DFT results

RbBeScS₃ in Cmcm by hybrid DFT (HSE06) => theoretical lowest direct bandgap 3.18 eV, theoretical Eg^SOC 3.12 eV
Rb₂PtS₂ in Immm by hybrid DFT (HSE06) => theoretical lowest direct bandgap 3.05 eV, theoretical Eg^SOC 2.43 eV, theoretical spin-orbit-corrected direct band-gap energy 3.03 eV
Ba₄Eu₄Zn₃PtO₁₅ in P6₃mc by DFT (r2SCAN) => theoretical lowest direct bandgap 0.14 eV, theoretical Eg^SOC 0.06 eV
CsWBr₆ in C2/c by hybrid DFT (HSE06) => theoretical lowest direct bandgap 1.16 eV